Q: What does PET-MAD-S 1.6 (machine-learned potential) give for monoclinic magnesium yttrium carbide Mg2Y6C (C2/m, No. 12) (remark: doubtful)?
A: The E_f is -0.19 eV/atom.

Q: What does PBEsol give for the (110) surface of Pt4NiAg (P4/mmm) (7.8 Å film)?
A: The average nearest-neighbour interatomic distance is 2.634 Å, the z_max − z_min of the slab's atomic positions is 6.123 Å and the minimum interatomic distance is 2.523 Å.

Task: estimate the PET-OMat-S (machine-learned potential) result for N substituting for S (next to 3 Mo) in WMoS2Te2 (R3m) (1 in 8) (remark: doubtful: it includes the strain energy of another functional's geometry).
Answer: substitution energy 1.74 eV

Q: What does r²SCAN give for W6IrAl (Pm-3)?
A: The D(E) averaged from about 0.4 eV below to about 0.4 eV above E_F is 0.726 states/eV per atom.

Q: What does GW (G0W0 from r²SCAN) give for a niobium-for-sulfur substitution in monoclinic sulfur trioxide (P21/c, No. 14) (1 in every 8 substituted)?
A: The computed energy of the lowest unoccupied state relative to the highest occupied state is 4.367 eV.

Q: What does r²SCAN+D3(BJ) give for Te substituting for Se (site 1 of 3) in Sn2PtS3Se3 (P3m1) (1 in 12)?
A: The unit cell dimension a is 3.716 Å, the c-axis length is 17.54 Å, the average of the 3 shortest interatomic distances from the doping site is 2.847 Å and the relative change in volume per atom is 1.117 %.

Q: What does HSE06 give for the (110) surface of cubic intermetallic HfAgCuIn (F-43m, No. 216) (9.2 Å thick film) (remark: doubtful)?
A: The D(E) averaged from about 0.2 eV below to about 0.2 eV above E_F is 0.429 states/eV per atom.

Q: What does r²SCAN+SOC give for Cu substituting for Au (next to 12 Au) in NiAu3 (P4/mmm) (1 in 24) (remark: doubtful: it includes the strain energy of another functional's geometry)?
A: The substitution energy is -0.02 eV.

Q: What does EAM (force field) give for the (100) surface of Ag5Cu3 (I4mm) (3.9 Å film)?
A: The surface formation energy is 1.04 J/m2.

Task: estimate the PBEsol result for orthorhombic intermetallic Au2Ag3Cu2 (Cmmm, No. 65).
Answer: bulk elastic modulus 142 GPa

Q: What does LDA give for Mn substituting for Sc (site 3 of 5) in Sc12GaAl3 (P4/mmm) (1 in 24)?
A: The D(E) averaged from about 0.4 eV below to about 0.4 eV above E_F is 1.247 states/eV per atom, the spin polarization near the Fermi level is -3.56 %, the total magnetization of the cell is 1.188 μ_B and the largest local spin magnetic moment μ_spin is 2.278 μ_B.

Task: estimate the r²SCAN result for a palladium-for-iridium substitution in tetragonal yttrium iridium aluminum silicide YIrAl4Si2 (P4/mmm, No. 123) (1 in every 4 substituted).
Answer: D(E) averaged from about 0.4 eV below to about 0.4 eV above E_F 0.280 states/eV per atom

Task: estimate the HSE06 result for neutral antisite sulfur on the carbon sublattice (next to 6 Zr) in trigonal ZrHfCS (P-3m1, No. 164) (32 atoms per supercell).
Answer: D(E) averaged from about 0.4 eV below to about 0.4 eV above E_F 0.227 states/eV per atom

Q: What does r²SCAN+SOC give for a neutral platinum monovacancy (site 1 of 5) in monoclinic intermetallic Pt5Ag7 (Pm, No. 6) (36 atoms per supercell)?
A: The D(E) averaged from about 0.4 eV below to about 0.4 eV above E_F is 0.471 states/eV per atom.

Q: What does PET-OMAD-S (machine-learned potential) give for tetragonal intermetallic Ta3W4Mo (P4/mmm, No. 123)?
A: The lowest optical-branch frequency at the BZ center (negative for an imaginary mode) is 54.67 1/cm.

Task: estimate the MACE-MPA-0 (machine-learned potential) result for a manganese-for-silicon substitution in tetragonal iron disilicide (1 in every 16 substituted).
Answer: substitution energy 0.53 eV

Task: estimate the PBEsol result for the (100) surface of orthorhombic molybdenum cobalt nickel silicide Mo3CoNi2Si3 (Imm2, No. 44) (3.7 Å thick film).
Answer: surface formation energy 1.94 J/m2

Q: What does PBEsol give for the (010) surface of Bi3SbTe6 (P21/m) (6.5 Å film)?
A: The surface formation energy is 0.39 J/m2.

Task: estimate the PBEsol result for monoclinic calcium yttrium lutetium oxide Ca2YLu3O8 (Cm, No. 8).
Answer: hole effective mass (harmonic mean over directions) 1.356 m₀ and enthalpy of mixing ΔH_mix from the Cmcm end members CaLu2O4 and CaY2O4 0.872 meV per atom

Q: What does HSE12s give for the (101) surface of tetragonal gadolinium cobalt aluminum germanide Gd2CoAl4Ge2 (I4/mmm, No. 139) (8.0 Å thick film)?
A: The D(E) averaged from about 0.2 eV below to about 0.2 eV above E_F is 0.264 states/eV per atom, the spin polarization near the Fermi level is 10.23 % and the largest local spin magnetic moment μ_spin is 7.190 μ_B.

Task: estimate the HSE12s result for the (100) surface of monoclinic intermetallic Co3PtPd2 (C2/m, No. 12) (5.5 Å thick film).
Answer: computed band-gap energy 0.00 eV

Task: estimate the r²SCAN result for a magnesium-for-indium substitution in hexagonal titanium indium nitride Ti2InN (P63/mmc, No. 194) (1 in every 8 substituted).
Answer: D(E) averaged from about 0.4 eV below to about 0.4 eV above E_F 0.500 states/eV per atom

Q: What does PBEsol give for the (100) surface of tetragonal intermetallic Hf2IrCo2 (P4/mbm, No. 127) (9.9 Å thick film)?
A: The spin polarization near the Fermi level is -28.44 % and the largest local spin magnetic moment μ_spin is 1.359 μ_B.

Task: estimate the HSE06 result for Ni substituting for Ag (next to 9 Ag and 3 Cu) in Ag2Cu5Al5 (P3m1) (1 in 8).
Answer: D(E) averaged from about 0.4 eV below to about 0.4 eV above E_F 0.261 states/eV per atom